DFT results

Q: What does rev-vdW-DF2 give for tetragonal MgGeO2 in P4mm (P = 6 GPa)?
A: The lattice constant a is 3.719 Å, the lattice constant c is 3.677 Å, the density is 4.210 g/cm³, the mean distance to the nearest neighbour is 1.994 Å, the shortest distance from Mg to its first shell of neighbours is 1.971 Å and the longest distance from Mg to its first shell of neighbours is 1.971 Å.

Task: estimate the r²SCAN result for tetragonal VHfZrNbO8 in I-4 (P = 4.5 GPa).
Answer: lattice constant a 4.967 Å, lattice constant c 10.27 Å, density 7.101 g/cm³, mean distance to the nearest neighbour 1.949 Å, shortest distance from O to its first shell of neighbours 1.888 Å and longest distance from O to its first shell of neighbours 2.253 Å

Q: What does GGA-PBE give for monoclinic CdCo2O3 (cadmium cobalt oxide) in C2/m?
A: The formation energy is -0.67 eV per atom.

Task: estimate the PBE+U result for rhombohedral Gd-Fe-Al compound Gd2Fe15Al2 in R-3m.
Answer: largest spin moment on one atom 7.070 μB

Task: estimate the PET-MAD-S 1.6 (machine-learned potential) result for CsRbPtCl6 in F-43m (at 4 GPa) (remark: without LO-TO splitting).
Answer: highest zone-center phonon 353 cm⁻¹

Q: What does WC give for tetragonal Li6PbO5 (lithium lead oxide) in I4mm?
A: The volume is 10.2 Å³ per atom.

Q: What does PET-MAD-S 1.6 (machine-learned potential) give for MgSnO3 in Pm-3m?
A: The shear modulus (Hill average) is 83.55 GPa, the Young's modulus (Hill average) is 216.7 GPa, the elastic constant C11 is 348.6 GPa, the elastic constant C12 is 92.11 GPa and the elastic constant C44 is 62.28 GPa.

Q: What does GGA-PBEsol give for tetragonal Hf4Zr2SiGeO16 in P-4m2?
A: The formation energy is -3.05 eV per atom.

Task: estimate the DFT-LDA result for SnPtTe4 in C2/m.
Answer: density of states within about 0.2 eV of the Fermi level 0.449 states/eV per atom

Task: estimate the LAK result for NbTi3O8 in Pmm2 (remark: doubtful: it includes the strain energy of another functional's geometry).
Answer: formation energy -3.19 eV per atom

When SiO2 (phase not stated) is measured, the band gap is 9.0 eV (indirect).
Task: estimate the GGA-PBE result for high quartz (SiO2).
Answer: computed band gap 5.60 eV

Q: What does r²SCAN give for tetragonal HfNb3S8 (hafnium niobium sulfide) in I-42m (cell parameters taken from HfZr3S8)?
A: The computed band gap is 0.00 eV.

Q: What does GGA-PBEsol give for monoclinic Sn4Ge3Si5 in Cm (P = 2 GPa)?
A: The lattice constant a is 10.03 Å, the lattice constant b is 4.100 Å, the lattice constant c is 15.86 Å, the density is 4.471 g/cm³, the mean distance to the nearest neighbour is 2.445 Å and the shortest distance from Si to its first shell of neighbours is 2.390 Å.

Q: What does PET-OMAD-S (machine-learned potential) give for Sc4In3N7 in R-3m (+1% biaxial strain in the (0001) plane)?
A: The volume is 11.9 Å³ per atom.

Q: What does SevenNet-l3i5 (machine-learned potential) give for Hf3V3Al6C10 in P-3m1?
A: The volume is 11.0 Å³ per atom.

Task: estimate the PET-MAD-S 1.6 (machine-learned potential) result for ScIn2BN4 in P3m1 (remark: without LO-TO splitting).
Answer: highest zone-center phonon 1177 cm⁻¹